Calculated properties

With r2SCAN+U+rVV10, we obtain for MgMnInCl₅ in No. 15 a maximum spin moment within an atomic sphere of 4.34 Bohr magnetons. With r²SCAN, we obtain for Mg₂Au in No. 62 a Bader partial charge averaged over Mg sites of 1.53 e and a Bader partial charge averaged over Au sites of -3.05 e. With r2SCAN+U, we obtain for BaAcMnO₄ in No. 107 a Mn local moment of 3.53 Bohr magnetons. Calculations on K₂GeBr₄ in No. 43 with HSE yield a computed band gap of 4.13 eV. With r2SCAN+U, we obtain for Mg14NiMnO16 in Pmmm a G of 127 GPa, a Young's modulus of 305 GPa, a Poisson's ratio (μ) of 0.20, a theoretical density of 3.92 g/cc, an incompressibility K of 169 GPa and a universal anisotropy of 0.13. Calculations on LiTh2Si2 in P4/mbm with r²SCAN yield a C_abs/V of a small sphere in water (400–700 nm) of 13 μm²/μm³ and a C_abs/V of a small sphere in water (700–1350 nm) of 4.2 μm²/μm³. With r²SCAN, we obtain for Ca2Au5Ge2 in P4/mmm a Ge–Ge nearest-neighbor distance of 2.52 Å, a closest Au–Ge contact distance of 2.56 Å, an Au–Au nearest-neighbor distance of 3.03 Å and a closest Ca–Au contact distance of 3.03 Å. With r²SCAN, we obtain for Hf₃Ir₂PdAl₃ in No. 189 a Bader partial charge averaged over Hf sites of 1.70 e, a Bader partial charge averaged over Ir sites of -3.15 e, a Bader partial charge averaged over Pd sites of -3.10 e and a Bader partial charge averaged over Al sites of 1.44 e.